Simulation summary

Task: estimate the rev-vdW-DF2 result for MoTaSe2Te2 (P-6m2, #187) ((0001)-plane biaxial strain: +2.4%).
Answer: density of states within about 0.2 eV of the Fermi level 0.640 states/eV per atom, energy relative to the unstrained cell 8.417 meV/atom and mean in-plane stress, positive in tension 2.940 GPa

In the lab, Ge (Fd-3m) shows a longitudinal speed of sound of 5.41 km/s and a transverse speed of sound of 3.26 km/s. In the lab, Ge (cubic, Fd-3m) shows a Debye temperature of 366 K (300 K).
Task: estimate the AM05 result for germanium (P4_32_12, #96).
Answer: longitudinal speed of sound in a polycrystal 4.505 km/s, transverse speed of sound in a polycrystal 2.806 km/s and elastic Debye temperature 335.5 K

Task: estimate the MACE-MPA-0 (machine-learned potential) result for GeSiC2 (P-4m2, #115).
Answer: formation energy 0.06 eV per atom

Q: What does SevenNet-l3i5 (machine-learned potential) give for Nb3Ti3C4Si2 (P3m1, #156)?
A: The formation energy is -0.74 eV per atom.

Q: What does MACE-MPA-0 (machine-learned potential) give for ZrCu2SiO6 (R3, #146)?
A: The formation energy is -1.98 eV per atom.

Q: What does PET-OMat-S (machine-learned potential) give for Sc4GaN5 (R3m, #160)?
A: The volume is 14.1 Å³ per atom.

Task: estimate the PBE result for Ga3CoHo8 (P6_3mc, #186).
Answer: lattice constant a 9.961 Å and lattice constant c 6.902 Å

Task: estimate the PET-OMat-S+D3(BJ) (machine-learned potential) result for Bi2AlGa (P-4m2, #115) (ε = +2% along [001], all other strain components zero).
Answer: energy relative to the unstrained cell 2.515 meV/atom and uniaxial stress, positive in tension 1.197 GPa